Computed values

Task: estimate the DFT-r2SCAN result for a Zn atom (bonded to 4 O; 2.55 Å from the defect) at interstitial H (charge -1; as a hydroxyl; nearest metals Zn at 2.4 Å, Zn at 2.5 Å, Zn at 2.5 Å, Zn at 2.6 Å and Ga at 2.8 Å) in amorphous Ga-Zn oxide (Ga:Zn = 1:5) (remark: not checked against measurements; a learned potential made the glass; metals trap two of the electrons, and in HSE06 such forms are almost never as stable as charge +1; includes a lasting rearrangement of the glass; without the cell's charged background, about 0.2 eV higher per unit of positive charge; with the core hole its sign may differ).
Answer: initial-state Zn 1s core-level shift (CLS) from the mean Zn binding energy in the defect-free film 0.47 eV and Zn 1s binding energy shift in the initial-state approximation, relative to the same atom without the defect 0.20 eV

Task: estimate the PW6B95-D3(BJ)//ωB97X-D3(BJ) result for the prereaction complex for gas-phase formation of Ti(CH3O)4 and HCl from Ti(CH3O)3Cl and CH3OH by protonolysis (calculated as a singlet) (remark: not checked against measurements).
Answer: 298 K enthalpy referenced to the isolated reactants -39.4 kJ/mol